At the DFT (PBEsol) level, AsNb (space group Pmmn) shows a formation energy of -0.7 eV per atom. At the DFT (r2SCAN) level, As₂H₄O₈Zn (space group I4̄2d) shows a formation energy of -1.2 eV per atom. At the DFT (r2SCAN) level, Ge₆Pt₄Y₃ (space group P2₁/m) shows a formation energy of -0.9 eV per atom. At the DFT (r2SCAN) level, Sc11Ti13N22 (space group C2/m) shows a formation energy of -2.0 eV per atom.